Formula	Case	Functional	Remark	Elastic constant C44 [GPa]	Elastic constant C55 [GPa]	Elastic constant C66 [GPa]
vacancy-compensated Ca-doped Pca2₁ Hf0.75Zr0.25O2, Ca on 6.25% of cation sites and vacancies on 3.12% of O sites	stress-free, one Hf23Zr7Ca2O62 SQS, monodomain, 1 = long axis, 3 = polarization direction with fluorite as the nonpolar reference	DFT-HSE06	not checked against measurements	88	74	108
Pca2₁ ZrO2 with Zn on 6.25% and W on 6.25% of the cation sites	stress-free, one Zr28Zn2W2O64 SQS, monodomain, 1 = long axis, 3 = polarization direction with fluorite as the nonpolar reference	r2SCAN+rVV10	not checked against measurements	79	77	104
Pca2₁ HfO2 with Mg on 3.12% and Mo on 3.12% of the cation sites	stress-free, one Hf30MgMoO64 SQS, monodomain, 1 = long axis, 3 = polarization direction with fluorite as the nonpolar reference	DFT-PBEsol	not checked against measurements	86	86	124
polar orthorhombic Hf0.5Zr0.5O2 whose cation sites are 6.25% Gd and 3.12% Ti, with 1.56% of the O sites vacant to compensate	stress-free, one Zr15Hf14Gd2TiO63 SQS, monodomain, 1 = long axis, 3 = polarization direction with fluorite as the nonpolar reference	r2SCAN+rVV10	not checked against measurements	82	77	116
polar orthorhombic ZrO2 doped with 3.12% Sr (cation-site basis) with both compensating (1.56%) and uncompensated (1.56%) vacancies on the O sites	stress-free, one Zr31SrO62 SQS, monodomain, 1 = long axis, 3 = polarization direction with fluorite as the nonpolar reference	DFT (LDA)	not checked against measurements	81	84	112
vacancy-compensated Mg-doped Pca2₁ Hf0.25Zr0.75O2, Mg on 6.25% of cation sites and vacancies on 3.12% of O sites	stress-free, one Zr23Hf7Mg2O62 SQS, monodomain, 1 = long axis, 3 = polarization direction with fluorite as the nonpolar reference	DFT-HSE06	not checked against measurements	76	71	99
vacancy-compensated Ho-doped Pca2₁ HfO2, Ho on 12.5% of cation sites and vacancies on 3.12% of O sites	stress-free, one Hf28Ho4O62 SQS, monodomain, 1 = long axis, 3 = polarization direction with fluorite as the nonpolar reference	DFT-HSE06	not checked against measurements	80	59	103
vacancy-compensated Y-doped Pca2₁ ZrO2, Y on 12.5% of cation sites and vacancies on 3.12% of O sites	(001) thin film under 0% epitaxial strain, equal biaxial, one Zr28Y4O62 SQS supercell, single-domain, Cartesian 1 along the longest lattice vector of the polar cell, 3 along +P with fluorite as the zero of polarization	DFT-PBEsol	not checked against measurements; a more distorted form of the stress-free polar phase is lower	67	65	95
polar orthorhombic (Pca21) Hf0.75Zr0.25O2 with Ga on 12.5% of the cation sites and compensating vacancies on 3.12% of the O sites	stress-free, one quasi-random Hf21Zr7Ga4O62 cell, single domain, axis 1 the long one and 3 along the polarization as counted from fluorite	DFT-PBEsol	not checked against measurements	68	55	82
o-HfO2 (Pca2_1) anion-codoped with N (3.12% of the anion sites) and H (3.12% of the anion sites)	no applied stress, Hf32O60N2H2 model cell, single-domain crystal, axis convention: 1 the longest axis, 3 parallel to P on the fluorite-referenced branch	r2SCAN+rVV10	not checked against measurements	93	96	134
vacancy-compensated Ba-doped Pca2₁ Hf0.5Zr0.5O2, Ba on 6.25% of cation sites and vacancies on 3.12% of O sites	(111) thin film under 0% epitaxial strain, equal biaxial, one Hf15Zr15Ba2O62 SQS supercell, single-domain, Cartesian 1 along the longest lattice vector of the polar cell, 3 along +P with fluorite as the zero of polarization	DFT-r2SCAN	not checked against measurements	85	73	99
Hf0.5Zr0.5O2 (polar orthorhombic, No. 29) doped with Ga on 3.12% of cation sites and F on 1.56% of anion sites	stress-free, one Zr16Hf15GaO63F SQS, monodomain, 1 = long axis, 3 = polarization direction with fluorite as the nonpolar reference	r2SCAN+rVV10	not checked against measurements	86	87	127